* MoTe2, sheet, +3% biaxial strain in its plane: revPBE work function 4.57 eV
* VPBr, atomically thin sheet, strained -1% along both in-plane axes: DFT (LDA) (remark: doubtful) work function 4.32 eV
* MoSeTe, atomically thin sheet, strained +3% along both in-plane axes: DFT-PBE work function 4.77 eV
* titanium vanadium oxide (TiVO4), atomically thin sheet: DFT-PBE work function 6.26 eV
* In2Te3, sheet, +2.25% biaxial strain in its plane: DFT-PBE work function 5.51 eV
* Ta2Nb2Se3STe4, sheet: DFT-PBE work function 5.11 eV
* HfSnS2Te2, atomically thin sheet: DFT-PBE (remark: doubtful) work function 5.27 eV
* Nb2Te3Se, sheet, on the lattice of Hf2Te3Se: HSEsol (remark: doubtful: this k-mesh is coarse for a metal) work function 5.17 eV
* tantalum tungsten selenide (TaWSe4), atomically thin sheet, +2% in-plane uniaxial strain perpendicular to the shortest lattice vector: DFT-PBE work function 5.32 eV
* zirconium tin selenide (ZrSnSe4), atomically thin sheet: DFT-r2SCAN (remark: doubtful) work function 6.18 eV
* Zr2S2SeTe, atomically thin sheet, in the Mo2S2SeTe lattice: DFT-PBE (remark: doubtful) work function 4.63 eV
* tantalum tin telluride (TaSnTe4), atomically thin sheet: DFT-PBE work function 4.85 eV
* hafnium vanadium sulfide (HfVS4), atomically thin sheet, strained +1% along both in-plane axes: RPBE work function 6.04 eV
* Mo2ReS3Se3, sheet, +0.75% biaxial strain in its plane: DFT-r2SCAN (remark: doubtful) work function 4.29 eV
* CuGaSeTe, sheet: DFT-PBEsol (remark: doubtful) work function 5.22 eV
* Re2SSe3, atomically thin sheet, in the W2SSe3 lattice: DFT-PBEsol (remark: doubtful) work function 4.57 eV
* TiSeTe, atomically thin sheet, in the HfSeTe lattice: DFT (LDA) (remark: doubtful) work function 5.14 eV
* HfMo2Se5Te, atomically thin sheet: DFT-PBE work function 5.04 eV
* rhenium molybdenum sulfide (ReMoS4), atomically thin sheet, +1.6% in-plane uniaxial strain perpendicular to the shortest lattice vector: DFT-PBE work function 4.37 eV
* ReSeTe, sheet: DFT-PBEsol (remark: doubtful) work function 4.08 eV
* TaTiS4, sheet: DFT-PBE work function 5.98 eV
* TaSnS2Se2, atomically thin sheet: DFT-PBE work function 5.41 eV
* vanadium disulfide, atomically thin sheet: DFT-PBEsol work function 5.99 eV
* NbSSe, sheet: rSCAN (remark: doubtful) work function 5.84 eV